When B2PAs (I-42d) (+0.8% uniaxial strain along [001]) is calculated with DFT-HSE06, the calculated minimum direct band gap is 2.145 eV, the hole effective mass mh* harmonically averaged over directions is 0.265 m_0, the E_strained − E_unstrained is 0.733 meV per atom and the longitudinal stress in uniaxial tension (+) or compression (−) is 2.422 GPa. We ran MS-B86bl on CsNbCl6 (F-43m, #216) and found that its calculated minimum direct band gap is 2.723 eV. We ran MS1 on Ag4SiGeS6 (Cm, #8) (at 2 GPa) and found that its calculated minimum direct band gap is 1.547 eV. When CH5NS2 (Pc, #7) (at 4 GPa) is calculated with HSEsol, the calculated minimum direct band gap is 2.194 eV. When C2H6N4Se2 (P21/c, #14) (at 4.5 GPa) is calculated with BEEF-vdW, the calculated minimum direct band gap is 0.980 eV. We ran rev-vdW-DF2+U on GeHfO3 (Pm-3m, #221) and found that its calculated minimum direct band gap is 1.902 eV. We ran rVV10 on C8H8BrNSe2 (P21) (at 2 GPa) and found that its calculated minimum direct band gap is 1.372 eV. When OCl2 (I41/amd, #141) (at 1 GPa) is calculated with HSE06+D3, the calculated minimum direct band gap is 3.115 eV.